DFT results

## orthorhombic Ti2MoAl3 (Cmmm)
PBEsol results
volume: 15.4 Å³/atom